Calculated properties

zinc indium gallium oxide (ZnInGaO4) (R3m), lead substitutional on gallium (Pb_Ga), ordered model, q = +1 by r2SCAN → on-site force constant of Pb (softest direction) 24.8 eV/Å², on-site force constant of Pb (intermediate direction) 24.8 eV/Å², on-site force constant of Pb (stiffest direction) 29.4 eV/Å²
β-Si3N4, lead substitutional on silicon (Pb_Si), charge-neutral by HSE06 (remark: its small supercell probably lowers the symmetry) → on-site force constant of Pb (softest direction) 24.4 eV/Å², on-site force constant of Pb (intermediate direction) 28.8 eV/Å², on-site force constant of Pb (stiffest direction) 34.5 eV/Å²